DFT results

## m-phase HfO₂(001) on an amorphous SiO₂ layer, O atom (bonded to 2 Si at 1.75 Å and 1 Hf at 2.19 Å; 4.4 Å from the defect's centre; 0.3 Å into the amorphous SiO2 from the interface) at an O vacancy (charge +2; 1.9 Å into the amorphous SiO2 from the interface) in a stack
PBEsol ΔSCF on HSE06 geometries results
remark: atoms' shifts narrowly missed their lab check; one small model of the interface; includes a wider rearrangement of the stack; includes this model's interface dipole
O 1s core-electron binding energy (CEBE) minus its mean inside the monoclinic HfO₂ without the defect: 2.92 eV
O 1s ΔBE, initial-state part (ref. mean line inside defect-free m-HfO₂): 2.10 eV
O 1s final-state shift relative to the mean line of the defect-free monoclinic HfO₂ interior: 0.82 eV

## amorphous In-Ga-Zn oxide (In:Ga:Zn = 1:2:1), O atom (of a hydroxyl; neighbours Ga at 1.90 Å (which has 4 O), In at 2.27 Å (6 O), In at 2.60 Å (6 O); H at 0.973 Å; 0.97 Å from the defect) at interstitial H (charge -1; as a hydroxyl; nearest metals Ga at 2.5 Å, In at 2.7 Å, In at 3.0 Å, Ga at 3.1 Å and Zn at 3.1 Å)
r2SCAN ΔSCF results
remark: a learned potential made the glass; it may ionize in a larger cell; metals trap two of the electrons, and in HSE06 such forms are almost never as stable as charge +1; without the cell's charged background, about 0.2 eV higher per unit of positive charge
core-electron binding energy shift ΔCEBE of O 1s from the O mean in the defect-free film: 1.85 eV

## amorphous HfO₂ sandwiched between Ti₃AlC(001) electrodes, O atom (bonded to 1 Ti at 1.98 Å and 2 Hf at 2.02 to 2.06 Å; 4.1 Å from the defect's centre; 2.0 Å into the amorphous HfO2 from the electrode's outer plane) at O on C's site (2.0 Å into the electrode from the electrode's outer plane) in a stack
r2SCAN ΔSCF results
remark: atoms' shifts narrowly missed their lab check; one small model of the interface; the stack's own moments are left out; the shift's zero is unsure by a few tenths of an eV
ΔEB(O 1s) relative to the mean EB 3 to 5.5 Å from the metal in amorphous HfO₂ without the defect: -0.48 eV

## amorphous InGaZnO_x (In/Ga/Zn molar ratio 3/1/1), O atom (neighbours In at 2.05 Å (which has 6 O), In at 2.05 Å (6 O), In at 2.11 Å (6 O)), defect-free, quenched sample 7
LAK ΔSCF on r2SCAN geometries results
remark: not checked against measurements; a learned potential made the glass
core-electron binding energy shift ΔCEBE of O 1s from the O mean in the defect-free film: -0.23 eV

## amorphous InGaZnO_x (In/Ga/Zn molar ratio 1/3/2), O atom (neighbours Ga at 1.84 Å (which has 4 O), Zn at 1.93 Å (4 O), In at 2.15 Å (5 O)), defect-free, quenched sample 6
HSE06 ΔSCF on r2SCAN geometries results
remark: not checked against measurements; a learned potential made the glass
core-electron binding energy shift ΔCEBE of O 1s from the O mean in the defect-free film: -0.46 eV

## bare Pd(111), O atom (bonded to Ru, and to Pd of the surface; one of 3 alike) of intact adsorbed RuO4, coverage 0.95 per nm²
RPBE ΔSCF on r2SCAN+rVV10 geometries results
remark: not checked against measurements
O 1s binding energy shift relative to O bonded to Ru in gas-phase RuO₄ (work function of the adsorbate-free surface added): -4.42 eV

## MgO, complex formed by a boron dopant on a magnesium site and a vacant oxygen site (BMg–VO), charge +1, atom: O with 1 B at 1.43 Å and 4 Mg at 2.15 to 2.25 Å, 1.4 Å from the defect
HSE06 ΔSCF on r2SCAN geometries results
remark: such values missed their lab check
ΔEB(O 1s) relative to the perfect crystal: 1.94 eV

## α-quartz SiO₂, complex formed by a nitrogen dopant on an oxygen site and a zirconium dopant on a silicon site (NO–ZrSi), charge +1, atom: O with 1 N at 1.47 Å, 1 Si at 1.67 Å and 1 Zr at 2.66 Å, 1.4 Å from the defect
HSE06 ΔSCF on r2SCAN geometries results
remark: such values missed their lab check
ΔEB(O 1s) relative to the perfect crystal: 1.17 eV

## orthorhombic Hf₀.₅Zr₀.₅O₂(100) slab supported on non-crystalline SiO₂, O atom (bonded to 1 H at 0.96 Å and 1 Si at 1.65 Å with an angle of 115°; bonded to the added H; 1.3 Å into the amorphous SiO2 from the interface) at interstitial H (charge +1; 2.1 Å into the amorphous SiO2 from the interface) in a stack
r2SCAN ΔSCF on HSE06 geometries results
remark: atoms' shifts narrowly missed their lab check; one small model of the interface; the alloy is an ordered stand-in; includes this model's interface dipole
O 1s core-level binding-energy shift relative to the mean line inside the defect-free orthorhombic Hf₀.₅Zr₀.₅O₂: 2.26 eV

## a-GaZnO (Ga:Zn = 2:1), O atom (neighbours Ga at 1.91 Å (which has 3 O), Zn at 1.94 Å (4 O), Zn at 2.11 Å (4 O), Zn at 2.13 Å (4 O); 2.37 Å from the defect) at an O vacancy (charge 0; the missing O was bonded to 2 Ga and 1 Zn; nearest metals Ga at 1.4 Å, Ga at 1.5 Å, Zn at 2.1 Å, Zn at 3.1 Å and Ga at 3.1 Å)
r2SCAN ΔSCF results
remark: not checked against measurements; a learned potential made the glass
core-electron binding energy shift ΔCEBE of O 1s from the O mean in the defect-free film: -0.09 eV

## amorphous SiO₂ layer between (110)-oriented molybdenum electrodes with an additional 1.8 oxygen atoms per square nanometre, O atom (bonded to 2 Si at 1.62 Å with an angle of 126°; 3.4 Å from the defect's centre; 4.2 Å into the amorphous SiO2 from the electrode's outer plane) at interstitial F (1.7 Å into the amorphous SiO2 from the electrode's outer plane) in a stack
r2SCAN ΔSCF results
remark: atoms' shifts narrowly missed their lab check; one small model of the interface; the stack has a lower, rebuilt form; the shift's zero is unsure by a few tenths of an eV
ΔEB(O 1s) relative to the mean EB 3 to 5.5 Å from the metal in amorphous SiO₂ without the defect: 0.03 eV

## amorphous Si2N2O with 1.7 NH2, 3.4 OH and 3.4 NH per nm², O atom (bonded to N of the surface; accepting an H bond from O) of reacted O3 (split into O2 (on Si) and H2NO (with NH2 from the slab, with no bond to the surface)), coverage 0.85 per nm²
r2SCAN ΔSCF on r2SCAN+rVV10 geometries results
remark: not checked against measurements; one small patch, and a learned potential made the glass; the surface is metastable, as it has a lower form; other products may be lower; less sure, as electrons probably drifted into a level that the hole pulls down
O 1s core-level shift with respect to O bound to another O in gaseous O₃: -3.29 eV
final-state relaxation contribution to the O 1s chemical shift referenced to O bonded to O in the free O₃ molecule: -2.26 eV